Computed values

crystal  symmetry  case  method  remark  result
near-interface Si dangling-bond defect (two Ge neighbors, one O neighbor) in HfO<sub>2</sub>/SiO<sub>2</sub>/strained Si<sub>0.75</sub>Ge<sub>0.25</sub>(001) (lattice-matched in plane to Si)  -  0.4 Å into the Si0.75Ge0.25 from interface 4, the lower (001) face of Si0.75Ge0.25 against SiO2, total charge 0, reaction: among the atoms of Si-H + HCl, a step that breaks Si-H, O-H and Hf-Cl and forms Si-Cl and H-H  HISS  one path at one site in one model; the products have a lower arrangement; not checked against measurements  energy change of the reaction (products minus reactants) 1.28 eV
two-atom system of uncharged Mg and Tc in free space  -  lowest-energy state found, separate α and β spatial orbitals  scalar-relativistic LDA  unlike r2SCAN's  N↑ − N↓ at 0.7 Å separation 3
gas-phase dissociative ionization e⁻ + SnH3Et → SnH3⁺ + C2H5 + 2 e⁻  -  -  r2SCAN-D4//ωB97X-D3(BJ)  not checked against measurements  0 K thermochemical limit for the reaction 10.19 eV
gas-phase reaction Nb(NtBu)(OtBu)3 → Nb(NtBu)(OtBu)2 + OtBu  -  -  PBE0-D3(BJ)  -  length of the Nb-O bond to the dissociating ligand before dissociation 1.895 Å; Wiberg-Mayer bond order to the leaving group (total) 0.91; relaxed stretching force constant of the bond being broken 361 N/m; Bader charge of the leaving ligand in the reactant -0.60 e; vertical bond dissociation energy, electronic energy only 477 kJ mol⁻¹
electron-induced heterolysis WCl<sub>2</sub>(OH) → WCl<sub>2</sub>⁺ + OH⁻ in the gas phase  -  -  B2GP-PLYP-D3(BJ)//ωB97X-D3(BJ)  not checked against measurements  0 K thermochemical limit for the reaction 11.08 eV
non-crystalline InGaZnO<sub>4</sub> formed by cooling at 3 kelvin per picosecond  -  In atom (bonded to 6 O; 3.51 Å from the defect) at an O vacancy holding one H (charge -1; as H on metal; the missing O was bonded to 2 Ga and 2 Zn; nearest metals Zn at 1.3 Å, Zn at 1.6 Å, Ga at 2.3 Å, In at 2.8 Å and Ga at 3.2 Å)  DFT (r2SCAN)  not checked against measurements; a learned potential made the glass; it may ionize in a larger cell; metals trap two of the electrons, and in HSE06 such forms are almost never as stable as charge +1; without the cell's charged background, about 0.2 eV higher per unit of positive charge; with the core hole its sign may differ  initial-state ΔBE(In 1s) vs. the In mean in the defect-free film -0.72 eV; initial-state In 1s core-level shift (CLS) from the same atom's binding energy in the pristine structure -0.33 eV
the gas-phase ion-pair formation e⁻ + WSF4 → WSF3⁺ + F⁻ + e⁻  -  -  B2GP-PLYP-D3(BJ)//ωB97X-D3(BJ)  not checked against measurements  0 K thermochemical limit for the reaction 9.96 eV
GaN  P63mc  wurtzite structure, in shear on (11-20) along [0001], other stresses relaxed  HSE06 on r2SCAN geometries  the same calculation in r2SCAN missed its lab check; in r2SCAN an instability sets in before the peak  theoretical shear strength estimated at the r2SCAN peak-stress strain 29.6 GPa
the aqueous cleavage of the Si-O bond of Si(OSiH3)(OH)2-OSiH3 (a cluster model of SiO2) by HF2⁻  -  3 further explicit waters, etchant at 1 mol/L, associative path  r2SCAN-D4/SMD//B3LYP-D4  this method missed its lab check  Gibbs free energy barrier at 25 °C (largest rise from the reactants or any preceding minimum) 37.2 kJ mol⁻¹; log10 of the per-bond transition state theory rate in s⁻¹ at 25 °C in 1 M etchant 6.3
zinc-blende GaSb  -  Ta at the Ga position (TaGa)  r2SCAN+rVV10 with HSE06 band edges  a charge may not be stable  highest stable charge q 1 e; minimum stable charge state 0.00 e
clean (110) surface of NiAl  -  O atom (bonded to C, and to Al of the surface) of intact adsorbed acetic acid, 1.08 nm⁻² coverage  r2SCAN+rVV10  at best metastable, as a reacted form is lower  length of the O–C bond 1.24 Å; O–Al bond length to the surface 1.93 Å; vertical offset Δz from the highest non-H atom of the pre-adsorption surface 2.1 Å
gas-phase dissociation Pt(acac)2 → Pt(acac) + acac  -  acac: acetylacetonato  ωB97M-V//ωB97X-D3(BJ)  not checked against measurements  ΔE<sub>diss</sub>(0 K) 4.74 eV
Al3Nb  I4/mmm  Nb vacancy, D022 structure  DFT (PBEsol)  the same calculation in r2SCAN missed its lab check on diffusion in compounds  E<sub>f</sub>,eff (300 °C, stoichiometric composition) 1.74 eV
beta-Si<sub>3</sub>N<sub>4</sub>  -  P at the N position (PN), 6h N site, charge +1, 1 unpaired electron, no free-carrier scattering, 1e20 defects/cm³  r2SCAN + T-matrix and Boltzmann transport  this method missed its lab check on dopants that give free carriers; the defect's scattering is probably a little low; leaves out scattering by the defect's spin or reorientation; this method makes the pure crystal's conductivity far too high  κ<sub>L</sub> (⊥ c, 300 K) 60.0 W/mK; phonon thermal conductivity parallel to the c-axis at T = 300 K 113 W/mK
the aqueous cleavage of the Si-N bond of Si(NH2)2(OH)-NHSiH3 (a cluster model of silicon nitride) by HF with acetic acid  -  3 further explicit waters, etchant at 1 mol/L, its parts already together, associative path  PBE0-D3(BJ)/SMD//B3LYP-D4  this method missed its lab check  ΔG<sub>RC</sub> relative to isolated reactants (T = 25 °C) -26.2 kJ mol⁻¹; G<sub>rel</sub> of the 1st TS (forming Si–F bond, 25 °C, zero at separated reactants) 2.0 kJ mol⁻¹; ΔG of the first intermediate (adduct) vs. separated reactants at 25 °C -49.0 kJ mol⁻¹; G<sub>rel</sub> of intermediate 2 (adduct, 25 °C, reference: reactants at infinite separation) -69.1 kJ mol⁻¹; free energy of the Si–O bond-forming transition state TS3 relative to the isolated reactants at 25 °C -32.7 kJ mol⁻¹; relative free energy ΔG of the adduct INT3 at 25 °C with the separated reactants as reference -53.8 kJ mol⁻¹
fragmentation of gaseous SOBr⁺ to SO⁺ and a neutral Br atom  -  -  ωB97M-V//ωB97X-D3(BJ)  not checked against measurements  D(0 K) 2.65 eV